Calculated properties

With DFT-HSE06, we obtain for a neutral missing In atom in PtInF6 (P-1) (32-atom supercell) an average DOS within approximately ±0.4 eV of the Fermi level of 0.155 states/eV per atom.
Calculations on Ca2MgZnBi4 (I-4m2) with r2SCAN+rVV10 (remark: doubtful) yield an average DOS within approximately ±0.4 eV of the Fermi level of 0.125 states/eV per atom.
With optPBE-vdW, we obtain for Ru substituting for Si in Hf5Si3 (P63/mcm) (1 in every 12 substituted) an average DOS within approximately ±0.4 eV of the Fermi level of 0.619 states/eV per atom.
Calculations on a neutral missing Nb atom (site 5 of 5) in HfNb11 (C2/m) (36-atom supercell) with HSE03 yield an average DOS within approximately ±0.4 eV of the Fermi level of 1.210 states/eV per atom.
With DFT-HSE06, we obtain for Rb2NbBr4I2 (I4/mmm) (remark: doubtful: a missing or small moment may come from starting with too little spin, or none) an average DOS within approximately ±0.4 eV of the Fermi level of 0.595 states/eV per atom.
Calculations on NiPd7Al8 (R3) with DFT-PBEsol yield an average DOS within approximately ±0.4 eV of the Fermi level of 0.298 states/eV per atom and an energy relative to the composition-weighted average of PdAl and NiAl in their P213 forms of 10.21 meV per atom.
Calculations on W substituting for Ni in L12 Ni3Sn (Pm-3m) (1 in 24) with rev-vdW-DF2 yield an average DOS within approximately ±0.4 eV of the Fermi level of 0.753 states/eV per atom.
Calculations on a neutral Ga vacancy in BaZnGa (P63/mmc) (24-atom cell) with DFT-r2SCAN yield an average DOS within approximately ±0.4 eV of the Fermi level of 0.735 states/eV per atom.
With HSEsol, we obtain for Pb substituting for Sn in Ti2SnN (P63/mmc) (1 in every 8 substituted) an average DOS within approximately ±0.4 eV of the Fermi level of 0.464 states/eV per atom.
With PBEsol+SOC, we obtain for Sn substituting for In in Pu2Pt2In (P4/mbm) (1 in every 6 substituted) (remark: not the ground state) an average DOS within approximately ±0.4 eV of the Fermi level of 2.243 states/eV per atom, a total magnetization of the cell of 55.14 μ_B, a maximum spin magnetic moment on a single atom of 4.521 μ_B and a magnitude of the largest atomic orbital magnetic moment of 2.618 μ_B.
With TM, we obtain for N substituting for O in fluorite plutonia (1 in every 16 substituted) (remark: doubtful) an average DOS within approximately ±0.4 eV of the Fermi level of 0.698 states/eV per atom and a spin polarization near the Fermi level of 100 %.
Calculations on Pb substituting for Ga in Ba3Ga2Ge2 (Immm) (1 in every 10 substituted) with DFT-r2SCAN yield an average DOS within approximately ±0.4 eV of the Fermi level of 0.373 states/eV per atom.
Calculations on Sn substituting for Pb in La5Pb3Sb (P63/mcm) (16.7% Sn doping) with DFT-HSE06 yield an average DOS within approximately ±0.4 eV of the Fermi level of 0.494 states/eV per atom.
Calculations on Ni substituting for Bi in kusachiite (bismuth cuprate) (1 in every 8 substituted) with DFT-PBEsol (remark: not the ground state) yield an average DOS within approximately ±0.4 eV of the Fermi level of 0.268 states/eV per atom and a maximum spin magnetic moment on a single atom of 1.395 μ_B.
With EV93, we obtain for Bi substituting for Au in B11 TiAu (1 in every 16 substituted) (remark: doubtful: the average over energy may be far from the value at the Fermi level itself, and can even change the other way) an average DOS within approximately ±0.4 eV of the Fermi level of 0.592 states/eV per atom.
With DFT-r2SCAN, we obtain for TiPdGe (P-6m2) an average DOS within approximately ±0.4 eV of the Fermi level of 0.544 states/eV per atom.
With DFT-r2SCAN, we obtain for Sr substituting for Rb in RbF2 (I4/mmm) (1 in every 8 substituted) an average DOS within approximately ±0.4 eV of the Fermi level of 0.876 states/eV per atom.
Calculations on Ti8C3N4 (C2/m) with MS0 yield an average DOS within approximately ±0.4 eV of the Fermi level of 0.313 states/eV per atom.
Calculations on a neutral missing Ni atom (site 1 of 4) in Sc3Ni8In (R3m) (36-atom supercell) with SG4 yield an average DOS within approximately ±0.4 eV of the Fermi level of 0.837 states/eV per atom.
With DFT-PBEsol, we obtain for a neutral missing Rh atom in RhHg2 (P4/mmm) (24-atom supercell) an average DOS within approximately ±0.4 eV of the Fermi level of 0.418 states/eV per atom.
With DFT-PBEsol, we obtain for Au3SnSb2 (I4/mmm) an average DOS within approximately ±0.4 eV of the Fermi level of 0.433 states/eV per atom.
Calculations on a neutral missing Zn atom in ScPtZn (P31m) (27-atom supercell) with DFT-HSE06 yield an average DOS within approximately ±0.4 eV of the Fermi level of 0.522 states/eV per atom.
Calculations on neutral antisite Mo on the Ta sublattice (site 2 of 4) in Ta7Mo (P2/m) (32-atom supercell) with DFT-PBEsol yield an average DOS within approximately ±0.4 eV of the Fermi level of 1.172 states/eV per atom.
With DFT-PBEsol, we obtain for HfMn2Pt9 (P4/mmm) an average DOS within approximately ±0.4 eV of the Fermi level of 0.675 states/eV per atom, a spin polarization near the Fermi level of 31.72 %, a Voigt–Reuss–Hill shear modulus of 100.5 GPa, an isotropic Young's modulus in the Voigt–Reuss–Hill (VRH) scheme of 265.9 GPa, an elastic tensor component C11 of 349.0 GPa and an elastic tensor component C12 of 203.2 GPa.